First-principles data

La2NiGaSb4 [P-4m2] by GGA-PBE → energy of formation -0.66 eV per atom
cubic scandium mononitride, biaxially strained by -3% in the (001) plane, cell otherwise fixed by GGA-PBEsol → density of states within about 0.2 eV of the Fermi level 0.038 states/eV per atom, energy relative to the unstrained cell 38.01 meV/atom, mean in-plane stress, positive in tension -19.39 GPa